First-principles data

Cd3Hg2S4Se (space group R3m), +2% (0001) biaxial strain by Stillinger-Weber (force field) => lowest optical phonon at the zone centre (negative if imaginary) 38.47 cm⁻¹
CaTaNO2 (space group P4mm) by SevenNet-0+D3(BJ) (machine-learned potential) (remark: doubtful: it relaxed to a cell whose proportions differ from the given one's by over 8%) => lowest optical phonon at the zone centre (negative if imaginary) 80.43 cm⁻¹
Na2Ga2SeTe3 (space group C2) by DFT (PBEsol) => lowest optical phonon at the zone centre (negative if imaginary) 30.93 cm⁻¹, mean electronic relative permittivity 6.707, long-wavelength refractive index (mean over directions) 2.590
SrSc2S4 (strontium scandium sulfide) (space group I422), using the SrAl2S4 cell parameters by DFT (r2SCAN) => lowest optical phonon at the zone centre (negative if imaginary) 52.40 cm⁻¹, mean electronic relative permittivity 5.367, long-wavelength refractive index (mean over directions) 2.317
C6PbSi5 (space group P-4m2) by DFT (PBEsol) => lowest optical phonon at the zone centre (negative if imaginary) 94.45 cm⁻¹
Au2S3Si (space group Cmc2_1) by MACE-MPA-0+D3(BJ) (machine-learned potential) (remark: doubtful: it relaxed to a cell whose proportions differ from the given one's by over 8%) => lowest optical phonon at the zone centre (negative if imaginary) 32.30 cm⁻¹
Nb2RuNiSn2 intermetallic (space group I-42d) by PET-OMat-S (machine-learned potential) => lowest optical phonon at the zone centre (negative if imaginary) 85.42 cm⁻¹
Cl2SSr2 (space group P-3m1), using the Ca2SCl2 cell parameters by r2SCAN+D3(BJ) => lowest optical phonon at the zone centre (negative if imaginary) 90.73 cm⁻¹
Cu2Se3Si (space group Imm2), at 0.5 GPa by DFT (PBEsol) => lowest optical phonon at the zone centre (negative if imaginary) 50.87 cm⁻¹
Ga (space group Cmcm), at 9 GPa by PET-OMat-S (machine-learned potential) (remark: doubtful: it relaxed to a cell whose proportions differ from the given one's by over 8%) => lowest optical phonon at the zone centre (negative if imaginary) 67.76 cm⁻¹
MgP2 (magnesium phosphide) (space group Pna2_1) by DFT (PBEsol) => lowest optical phonon at the zone centre (negative if imaginary) 61.05 cm⁻¹, mean electronic relative permittivity 7.884, long-wavelength refractive index (mean over directions) 2.808
V2CuAl intermetallic (space group P4/mmm) by DFT (PBEsol) => lowest optical phonon at the zone centre (negative if imaginary) 186.0 cm⁻¹, resistivity from phonons at 300 K (in the basal plane) 15.97 μΩ cm, resistivity from phonons at 300 K (along c) 61.84 μΩ cm, electron-phonon coupling constant λ 0.442, electrons' mean free path at 300 K 4.360 nm
CsZn4P3 (cesium zinc phosphide) (space group P4/mmm), -1.2% [001] uniaxial strain by DFT (PBEsol) => lowest optical phonon at the zone centre (negative if imaginary) 50.48 cm⁻¹
NbRhCo2 (space group P4/mmm) by SevenNet-l3i5 (machine-learned potential) => lowest optical phonon at the zone centre (negative if imaginary) 40.19 cm⁻¹
TaNbIn (space group I4mm) by PET-OMat-S (machine-learned potential) => lowest optical phonon at the zone centre (negative if imaginary) 142.0 cm⁻¹
1T-HfS2, shear strain of +3% between the [1-100] and [11-20] directions by rVV10 => lowest optical phonon at the zone centre (negative if imaginary) 131.5 cm⁻¹, mean lattice thermal conductivity at 300 K 10.18 W/(m K), lattice thermal conductivity across the c axis at 300 K 13.73 W/(m K), mean lattice thermal conductivity at 300 K with a single isotope of each element 10.23 W/(m K)
Ga3InPSb3 (space group P3m1), -2% [1-100] uniaxial strain by PET-OMAD-S (machine-learned potential) => lowest optical phonon at the zone centre (negative if imaginary) 28.11 cm⁻¹
CaAuAs (calcium gold arsenide) (space group P-6m2) by PET-MAD-S 1.6 (machine-learned potential) => lowest optical phonon at the zone centre (negative if imaginary) 48.09 cm⁻¹
RbYIn2F6 (rubidium yttrium indium fluoride) (space group R3), at 6 GPa by PET-OMat-S (machine-learned potential) => lowest optical phonon at the zone centre (negative if imaginary) 55.37 cm⁻¹
GaInPSb (space group Pmm2), +3% (100) biaxial strain by DFT (PBEsol) => lowest optical phonon at the zone centre (negative if imaginary) 55.85 cm⁻¹, mean lattice thermal conductivity at 300 K 13.64 W/(m K), mean lattice thermal conductivity at 300 K with a single isotope of each element 13.83 W/(m K)
NbVMo2 intermetallic (space group Fm-3m) by hybrid DFT (HSE06) => lowest optical phonon at the zone centre (negative if imaginary) 210.8 cm⁻¹
LaRuC2 (lanthanum ruthenium carbide) (space group Amm2) by DFT (PBEsol) => lowest optical phonon at the zone centre (negative if imaginary) 116.8 cm⁻¹, electron-phonon coupling constant λ 0.863, electrons' mean free path at 300 K 3.247 nm
ZnAl6SnN8 (zinc aluminum tin nitride) (space group P-42m) by PET-OMat-S (machine-learned potential) => lowest optical phonon at the zone centre (negative if imaginary) 147.2 cm⁻¹, mean lattice thermal conductivity at 300 K 49.14 W/(m K), lattice thermal conductivity across the c axis at 300 K 52.70 W/(m K), lattice thermal conductivity along the c axis at 300 K 42.02 W/(m K), mean lattice thermal conductivity at 300 K with a single isotope of each element 52.96 W/(m K)
In2AlN2Sb (space group P3m1) by DFT (r2SCAN) => lowest optical phonon at the zone centre (negative if imaginary) 15.74 cm⁻¹
MoZn2Al intermetallic (space group P4/mmm), shear strain of +1.5% between the [100] and [001] directions by DFT (r2SCAN) => lowest optical phonon at the zone centre (negative if imaginary) 169.1 cm⁻¹
Al2SiSe (space group I-42d) by DFT (PBEsol) => lowest optical phonon at the zone centre (negative if imaginary) 87.76 cm⁻¹, mean lattice thermal conductivity at 300 K 15.38 W/(m K), lattice thermal conductivity across the c axis at 300 K 15.67 W/(m K), lattice thermal conductivity along the c axis at 300 K 14.79 W/(m K), mean lattice thermal conductivity at 300 K with a single isotope of each element 15.91 W/(m K)
GeMgNa2Te4 (space group I-4) by DFT (PBEsol) => lowest optical phonon at the zone centre (negative if imaginary) 27.22 cm⁻¹
Ba2Ge5Pd2Si (space group Amm2), shear strain of +3.6% between the [010] and [100] directions by SevenNet-0 (machine-learned potential) => lowest optical phonon at the zone centre (negative if imaginary) 42.20 cm⁻¹
SrIn2SnO6 (space group R3) by DFT (PBEsol) => lowest optical phonon at the zone centre (negative if imaginary) 114.5 cm⁻¹, mean electronic relative permittivity 4.637, long-wavelength refractive index (mean over directions) 2.153, birefringence (extraordinary less ordinary index) -0.051
Be2PbZnTe4 (beryllium lead zinc telluride) (space group P3m1), using the Be2HgZnTe4 cell parameters by DFT (r2SCAN) => lowest optical phonon at the zone centre (negative if imaginary) -29.14 cm⁻¹
CrB-type BMo by DFT-LDA => lowest optical phonon at the zone centre (negative if imaginary) 204.7 cm⁻¹
CNaO3 (space group R-3c) by SevenNet-l3i5 (machine-learned potential) => lowest optical phonon at the zone centre (negative if imaginary) 90.95 cm⁻¹